At the PBEsol level, BaRhGeSi2 (I4mm) shows a near-Fermi-level density of states (DOS, window half-width ≈ 0.2 eV) of 0.391 states/eV per atom, a polycrystalline shear modulus in the Voigt-Reuss-Hill approximation of 48.34 GPa, a modulus of elasticity (Hill average) of 124.2 GPa, a stiffness matrix element C11 of 150.2 GPa, a stiffness matrix element C12 of 68.73 GPa and a stiffness matrix element C13 of 68.39 GPa. According to rev-vdW-DF2, ZnCaSi3 (No. 107) has a near-Fermi-level density of states (DOS, window half-width ≈ 0.2 eV) of 0.287 states/eV per atom. At the r2SCAN level, AlW4MgC2 (No. 187) shows a near-Fermi-level density of states (DOS, window half-width ≈ 0.2 eV) of 0.535 states/eV per atom. According to r2SCAN, ZrSc2N3 (No. 71) (uniaxial strain ∥ [010]: -0.5%) has a near-Fermi-level density of states (DOS, window half-width ≈ 0.2 eV) of 0.186 states/eV per atom, a strain energy of 0.388 meV/atom and a σ_uniaxial (tensile > 0) of -2.224 GPa. At the HSE06 level, GaRh2Pt (No. 65) shows a near-Fermi-level density of states (DOS, window half-width ≈ 0.2 eV) of 0.570 states/eV per atom and an average Fermi velocity of 5.586 10⁵ m/s. According to TPSS, Mo4C3Si (No. 25) has a near-Fermi-level density of states (DOS, window half-width ≈ 0.2 eV) of 0.349 states/eV per atom. At the r2SCAN+SOC level, Ti3MoC2Si2 (No. 25) shows a near-Fermi-level density of states (DOS, window half-width ≈ 0.2 eV) of 0.530 states/eV per atom. At the HSE06 level, Ni2LuP2 (No. 164) shows a near-Fermi-level density of states (DOS, window half-width ≈ 0.2 eV) of 0.540 states/eV per atom. According to LDA, AlCu2Ni2 (No. 139) has a near-Fermi-level density of states (DOS, window half-width ≈ 0.2 eV) of 0.424 states/eV per atom. At the r2SCAN level, V2AgCu (P4mm) shows a near-Fermi-level density of states (DOS, window half-width ≈ 0.2 eV) of 0.994 states/eV per atom, an average Fermi velocity of 2.813 10⁵ m/s, a polarization-averaged intraband plasma energy of 4.491 eV, a basal-plane Drude plasma energy ħω_p of 4.807 eV, a ħω_p,c of 3.781 eV and an orientationally averaged ρλ figure of merit of 8.236 10⁻¹⁶ Ω m². According to PBEsol, HfNb2TaC4 (Pmm2) has a near-Fermi-level density of states (DOS, window half-width ≈ 0.2 eV) of 0.329 states/eV per atom, a polycrystalline shear modulus in the Voigt-Reuss-Hill approximation of 219.9 GPa, a modulus of elasticity (Hill average) of 532.9 GPa, a Poisson's ratio from the Hill-averaged bulk and shear moduli of 0.211, a polycrystalline longitudinal sound velocity of 7.413 km/s and a S-wave velocity of the polycrystalline material of 4.484 km/s. According to r2SCAN+rVV10, χ-Co3W (uniaxial strain ∥ [0001]: -2%) has a near-Fermi-level density of states (DOS, window half-width ≈ 0.2 eV) of 0.609 states/eV per atom, a spin polarization P close to the Fermi level of 10.69 %, a maximum site-projected spin moment of 0.550 μB, a strain energy of 5.077 meV/atom and a σ_uniaxial (tensile > 0) of -7.565 GPa. At the r2SCAN level, Au4AgBa2Sb3 (No. 115) shows a near-Fermi-level density of states (DOS, window half-width ≈ 0.2 eV) of 0.276 states/eV per atom. According to LDA, beta-tin (No. 141) (+2% equibiaxial strain in (110)) has a near-Fermi-level density of states (DOS, window half-width ≈ 0.2 eV) of 0.511 states/eV per atom, an average Fermi velocity of 11.93 10⁵ m/s, a polarization-averaged intraband plasma energy of 8.971 eV, an orientationally averaged ρλ figure of merit of 8.575 10⁻¹⁶ Ω m², a strain energy of 7.047 meV/atom and an avg. in-plane stress (+ = tension) of 2.060 GPa. At the LDA level, Cu4AgNb (No. 216) shows a near-Fermi-level density of states (DOS, window half-width ≈ 0.2 eV) of 0.460 states/eV per atom. At the LAK level, V2SiMoC4 (No. 156) shows a near-Fermi-level density of states (DOS, window half-width ≈ 0.2 eV) of 0.473 states/eV per atom. According to PBEsol, rock-salt titanium nitride ((111) plane strained biaxially by +2.4%, remaining dimensions unchanged) has a near-Fermi-level density of states (DOS, window half-width ≈ 0.2 eV) of 0.431 states/eV per atom, an average Fermi velocity of 6.877 10⁵ m/s, a polarization-averaged intraband plasma energy of 7.592 eV, a basal-plane Drude plasma energy ħω_p of 7.525 eV, a ħω_p,c of 7.723 eV and an orientationally averaged ρλ figure of merit of 6.133 10⁻¹⁶ Ω m². Experiment gives unstrained TiN (Fm-3m) a plasma energy of 7 eV. At the HSE06 level, MoNb3W4 (No. 8) shows a near-Fermi-level density of states (DOS, window half-width ≈ 0.2 eV) of 0.420 states/eV per atom. At the PBEsol level, RuMoNbZr (No. 216) shows a near-Fermi-level density of states (DOS, window half-width ≈ 0.2 eV) of 0.781 states/eV per atom, an average Fermi velocity of 4.139 10⁵ m/s, a polycrystalline shear modulus in the Voigt-Reuss-Hill approximation of 88.09 GPa, a modulus of elasticity (Hill average) of 232.2 GPa, a stiffness matrix element C11 of 384.6 GPa and a stiffness matrix element C12 of 126.4 GPa. At the HSE06 level, GaAl3As2Bi2 (No. 156) shows a near-Fermi-level density of states (DOS, window half-width ≈ 0.2 eV) of 0.026 states/eV per atom. At the r2SCAN level, SnZn4S5 (No. 139) shows a near-Fermi-level density of states (DOS, window half-width ≈ 0.2 eV) of 0.148 states/eV per atom. At the HSE06 level, AlCo2Si2 (No. 164) ((0001) plane strained biaxially by +3%, remaining dimensions unchanged) shows a near-Fermi-level density of states (DOS, window half-width ≈ 0.2 eV) of 0.246 states/eV per atom, a strain energy of 27.37 meV/atom and an avg. in-plane stress (+ = tension) of 11.42 GPa. At the OFR2 level, TlIn2Hf (No. 119) shows a near-Fermi-level density of states (DOS, window half-width ≈ 0.2 eV) of 0.351 states/eV per atom and an average Fermi velocity of 6.960 10⁵ m/s. At the PBEsol level, AlNb (No. 194) shows a near-Fermi-level density of states (DOS, window half-width ≈ 0.2 eV) of 0.696 states/eV per atom, an average Fermi velocity of 4.758 10⁵ m/s, a polycrystalline shear modulus in the Voigt-Reuss-Hill approximation of 62.19 GPa, a modulus of elasticity (Hill average) of 163.7 GPa, a stiffness matrix element C11 of 209.9 GPa and a stiffness matrix element C12 of 145.7 GPa.